Simulation summary

CdRbP (space group P6₃/mmc) was studied in HSE06, where its volume equals 30.4 Å³/atom.

Cu₂TlKO₂ (space group Imm2) was studied in r²SCAN, where its volume equals 18.9 Å³/atom.